Calculated properties

r2SCAN+rVV10 run on Zr2CO6 in P-1 finished: formation energy from the elements = -2.9 eV per atom
r2SCAN+U run on Fe8NiO16Zn3 in C2, monoclinic finished: shear modulus of elasticity = 66 GPa, modulus of elasticity = 177 GPa
r²SCAN run on Ga2La2O3 in P-3m1, trigonal, no spin finished: formation energy from the elements = -2.4 eV per atom
r²SCAN run on Cr2MnGe in P4/mmm finished: density = 6.65 g/cm³, E_compound − E_competing phases = 54 meV/atom, cohesive energy = 3.55 eV per atom, total DOS at the Fermi energy = 0.67 per eV per atom